{"compound": "CuInSn₂O₆", "space_group": "No. 146", "method": "r2SCAN", "a-axis length [angstrom]": 5.405, "unit-cell parameter c [angstrom]": 14.73, "mass density [g cm⁻³]": 6.840, "average nearest-neighbor distance ⟨d_NN⟩ [angstrom]": 2.047, "mean bond length at the Sn site for 6-fold coordination [angstrom]": 2.089}
{"compound": "SiGe", "space_group": "R3m", "system": "under +2.4% of biaxial strain in the (0001) plane ({111} on the underlying cubic axes)", "method": "PBEsol", "a-axis length [angstrom]": 8.044, "unit-cell parameter c [angstrom]": 9.537}
{"compound": "Ta3NbO10", "space_group": "Amm2", "method": "PBEsol", "a-axis length [angstrom]": 7.143, "b-axis lattice constant [angstrom]": 7.133, "unit-cell parameter c [angstrom]": 9.474}
{"compound": "ordered Si₀.₅Sn₀.₅", "space_group": "No. 156", "system": "phosphorus replacing silicon (next to 4 Si), sublattice concentration 1/12", "method": "PBEsol", "a-axis length [angstrom]": 4.223, "unit-cell parameter c [angstrom]": 10.38, "mean distance between the dopant and its 4 nearest neighbours [angstrom]": 2.454, "volumetric strain based on volume per atom [%]": -0.125}
{"compound": "ordered Cd₀.₅Zn₀.₅Se₀.₂₅Te₀.₇₅", "space_group": "No. 160", "method": "PBE", "a-axis length [angstrom]": 4.448, "unit-cell parameter c [angstrom]": 43.71}
{"compound": "ordered GeS₀.₅Se₁.₅", "space_group": "No. 5", "system": "arsenic replacing selenium (site 1 of 2), doped with 8.33% arsenic", "method": "r2SCAN", "a-axis length [angstrom]": 10.98, "b-axis lattice constant [angstrom]": 5.885, "unit-cell parameter c [angstrom]": 5.777, "mean distance between the dopant and its 2 nearest neighbours [angstrom]": 2.438, "volumetric strain based on volume per atom [%]": -0.902}
{"compound": "NbMoSi₄", "space_group": "No. 65", "method": "PBE", "a-axis length [angstrom]": 4.600, "b-axis lattice constant [angstrom]": 8.047, "unit-cell parameter c [angstrom]": 4.598, "mass density [g cm⁻³]": 5.878, "average nearest-neighbor distance ⟨d_NN⟩ [angstrom]": 2.660, "smallest interatomic separation [angstrom]": 2.660}
{"compound": "Co4GeSi3", "space_group": "R3", "system": "Ni substituting for Co (next to 6 Co, 1 Ge and 6 Si), 1 in 16", "method": "PBEsol", "a-axis length [angstrom]": 6.258, "unit-cell parameter c [angstrom]": 7.726, "mean distance between the dopant and its 13 nearest neighbours [angstrom]": 2.546, "volumetric strain based on volume per atom [%]": 0.247}
{"compound": "CdI2-type HfS₂", "experiment": "a = 3.623 Å, density = 6.03 g/cm³ (hexagonal, theoretical density)", "method": "PBE+D3(BJ)", "a-axis length [angstrom]": 3.598, "unit-cell parameter c [angstrom]": 5.755, "mass density [g cm⁻³]": 6.242, "average nearest-neighbor distance ⟨d_NN⟩ [angstrom]": 2.536, "mean interlayer spacing ⟨d⟩ [angstrom]": 5.755}
{"compound": "ordered Ga₀.₄Al₀.₆As₀.₈Sb₀.₂", "space_group": "No. 160", "method": "PBE", "a-axis length [angstrom]": 4.134, "unit-cell parameter c [angstrom]": 50.67, "mass density [g cm⁻³]": 4.264, "average nearest-neighbor distance ⟨d_NN⟩ [angstrom]": 2.506, "smallest interatomic separation [angstrom]": 2.484}
{"compound": "Mo₃GeSi₅", "space_group": "No. 42", "system": "aluminum replacing silicon (next to 3 Ge, 5 Mo and 2 Si), sublattice concentration 1/15", "method": "r2SCAN", "a-axis length [angstrom]": 4.556, "b-axis lattice constant [angstrom]": 13.67, "unit-cell parameter c [angstrom]": 7.926, "mean distance between the dopant and its 10 nearest neighbours [angstrom]": 2.656, "volumetric strain based on volume per atom [%]": 0.565}
{"compound": "Zn₆Se₃TeS₂", "space_group": "No. 3", "method": "r2SCAN", "a-axis length [angstrom]": 6.924, "b-axis lattice constant [angstrom]": 3.921, "unit-cell parameter c [angstrom]": 9.052}